Ca2MgS3 (P-3m1) was studied in DFT-r2SCAN, where its directional harmonic mean hole mass ⟨1/m_h*⟩⁻¹ equals 0.557 m_e.
Within DFT (LDA), PbZnHg2S4 (I-42m) is found to have a directional harmonic mean hole mass ⟨1/m_h*⟩⁻¹ of 0.687 m_e.
NaSbO2 (C2/c) was studied in PBEsol+D3(BJ), where its directional harmonic mean hole mass ⟨1/m_h*⟩⁻¹ equals 0.909 m_e.
Cd3Mg3S2Se4 (P3m1) was studied in r2SCAN+D3(BJ)-ATM, where its directional harmonic mean hole mass ⟨1/m_h*⟩⁻¹ equals 0.522 m_e.
Within DFT-PBEsol, LiTaIrAl (F-43m) is found to have a directional harmonic mean hole mass ⟨1/m_h*⟩⁻¹ of 0.272 m_e, an isotropic shear modulus μ (Hill approximation) of 106.0 GPa, a Young's modulus (Voigt–Reuss–Hill average) of 268.3 GPa, an elastic tensor component C11 of 278.5 GPa and an elastic tensor component C12 of 147.0 GPa.
Cs2K2Mg4SbP3 (I4mm) was studied in DFT-PBEsol, where its directional harmonic mean hole mass ⟨1/m_h*⟩⁻¹ equals 0.643 m_e, its isotropic shear modulus μ (Hill approximation) equals 14.77 GPa, its Young's modulus (Voigt–Reuss–Hill average) equals 36.40 GPa, its elastic tensor component C11 equals 61.20 GPa and its elastic tensor component C12 equals 7.87 GPa.
Within DFT-r2SCAN, MgHg2Zn2S5 (I-4m2) is found to have a directional harmonic mean hole mass ⟨1/m_h*⟩⁻¹ of 0.420 m_e.
K5CuO4 (C2/m) was studied in PBEsol+U+D3(BJ) (remark: doubtful), where its directional harmonic mean hole mass ⟨1/m_h*⟩⁻¹ equals 3.260 m_e.